* (0001) surface of LaF3, ligand transfer F* + Zn(CH3)2 → CH3* + ZnF(CH3), which hands CH3 to a top La atom (originally bonded to 9 F), simulation cell with a 1.33 nm² cross-section parallel to the surface: r2SCAN+rVV10 C-La distance at the transition state (a bond that the reaction forms) 2.60 Å, Zn-F distance at the transition state (a bond that the reaction forms) 1.86 Å, Zn-C distance at the transition state (a bond that the reaction breaks) 2.93 Å, F-La distance at the transition state (a bond that the reaction breaks, shorter of two) 2.52 Å, F-La distance at the transition state (a bond that the reaction breaks, longer of two) 2.54 Å, lower bound on the transition state's imaginary frequency 82 cm-1